Calculated properties

## TiNb5C4 [C2/m, No. 12], (001)-oriented surface
r2SCAN results
work function Φ: 3.3 eV

## Fe2RuPd [Fm-3m], (110) surface
r2SCAN results
work function Φ: 4.8 eV

## Hf2Fe9Ge4Si2 [R-3m], (0001) surface
r2SCAN results
work function Φ: 5.0 eV

## ZrNiAsH [P-6m2], (11-21) surface, no spin
r2SCAN results
work function Φ: 4.3 eV

## MnRhGa [P3m1, No. 156], (11-20)-oriented surface
r2SCAN results
work function Φ: 4.6 eV

## LiHgBi [Pnma], (301) surface
r²SCAN+D4 results
work function Φ: 3.7 eV

## WTc4 [I4/m, No. 87], (231)-oriented surface
r2SCAN results
work function Φ: 4.6 eV

## Co2Be [I4/mmm, No. 139], (103)-oriented surface
r2SCAN results
work function Φ: 5.1 eV

## Ti3BC2 [Cmcm, No. 63], (111)-oriented surface
r2SCAN results
work function Φ: 4.2 eV

## Sc4MnCo6Si [P-3m1, No. 164], (01-12)-oriented surface
r²SCAN+rVV10 results
work function Φ: 3.4 eV

## Mn2CuAl [Fm-3m], (331) surface
r2SCAN results
work function Φ: 4.3 eV

## Hf2Mn3Al [R-3m, No. 166], (02-21)-oriented surface
r2SCAN results
work function Φ: 4.2 eV

## CrNb3Se8 [P-3m1, No. 164], (0001)-oriented surface
r²SCAN+rVV10 results
work function Φ: 5.2 eV

## Ti2CrGa5 [P4/mmm, No. 123], (112)-oriented surface
r2SCAN results
work function Φ: 4.4 eV

## Co2FeAl [Fm-3m], (331) surface
r2SCAN results
work function Φ: 4.5 eV

## Fe8Si [R-3, No. 148], (22-43)-oriented surface
r2SCAN results
work function Φ: 3.7 eV

## YCoSi2 [Cmcm, No. 63], (111)-oriented surface, nonmagnetic calculation
r2SCAN results
work function Φ: 4.2 eV

## 1T-FeTe2 [P-3m1], (0001) surface
r²SCAN+rVV10 results
work function Φ: 4.8 eV

## Hf2ZrNi9 [P63/mmc, No. 194], (10-10)-oriented surface, nonmagnetic calculation
r2SCAN results
work function Φ: 4.0 eV

## YThCrCoSi4 [Pmmn, No. 59], (112)-oriented surface
r2SCAN results
work function Φ: 4.2 eV

## Ru2P (diruthenium phosphide) [Fm-3m, No. 225], (211)-oriented surface
r2SCAN results
work function Φ: 4.6 eV

## orthorhombic TiNiSi [Pnma, No. 62], (201)-oriented surface, nonmagnetic calculation
r2SCAN results
work function Φ: 4.2 eV

## Hf3O [R-3c], (10-11) surface
PBEsol results
work function Φ: 3.3 eV

## ScCd2Sn [P4/mmm, No. 123], (110)-oriented surface
r²SCAN+rVV10 results
work function Φ: 3.9 eV

## SiTeSe [P21/m], (201) surface
r²SCAN+rVV10 results
work function Φ: 5.0 eV

## Pd6Se [Pnma, No. 62], (101)-oriented surface
r2SCAN results
work function Φ: 4.9 eV

## Ba3Ti2S6 [I4/mmm, No. 139], (001)-oriented surface
r2SCAN results
work function Φ: 2.8 eV

## NaHgP [P63/mmc], (0001) surface
r2SCAN results
work function Φ: 2.4 eV

## Ti2MnNiSi2 [P21/m, No. 11], (112)-oriented surface
r²SCAN+rVV10 results
work function Φ: 4.6 eV

## V5Si3 (pentavanadium trisilicide) [I4/mcm, No. 140], (321)-oriented surface
r2SCAN results
work function Φ: 4.2 eV

## VRh [I41/amd, No. 141], (110)-oriented surface
r2SCAN results
work function Φ: 3.9 eV

## Ni3SnN [Pm-3m], (310) surface, no spin
r2SCAN results
work function Φ: 4.6 eV